## Ag5(HF2)2F8 (C2/m, no. 12)
r²SCAN results
remark: the magnetic order is undecided
largest atomic magnetic moment: 0.53 μB
magnetisation μ0M: 0.05 T

## titanium niobium oxide (TiNb2O4) (P-1, no. 2)
r²SCAN+U results
ΔEf: -2.70 eV per atom

## BaLaFe4As4 (P4/mmm), (103) surface
r²SCAN results
work function Φ: 3.71 eV

## As2Te6 (I213), no spin
r²SCAN+rVV10 results
calculated energy gap: 0.44 eV

## tungsten dinitride (P-6m2, no. 187)
HSE results
B (HSE06): 398 GPa
HSE06 shear modulus G: 259 GPa
Young's modulus calculated with HSE06: 639 GPa

## La2MgGeO6 (P-1, no. 2), (10-1) face
r²SCAN results
surface energy: 1.20 J m⁻²

## CaScO2 (R-3m), (10-14) surface
r²SCAN results
surface energy: 0.84 J m⁻²

## K5Hg3Sn2Bi (Cmc21)
r²SCAN+rVV10 results
ΔEf: -0.31 eV per atom

## lithium manganese phosphide (LiMnP) (Pbam, no. 55)
r²SCAN results
modulus of elasticity in shear: 43 GPa
modulus of elasticity in tension: 103 GPa

## Na4AlNH4 (Cmc21, no. 36)
r²SCAN+rVV10 results
volume: 13.1 Å^3/atom

## copper chromium vanadium sulfide (CuCr4VS8) (F-43m, no. 216), (110) face
r²SCAN results
surface energy: 0.88 J m⁻²

## pyrite-type cobalt ditelluride, (211) face
r²SCAN+rVV10 results
work function Φ: 4.80 eV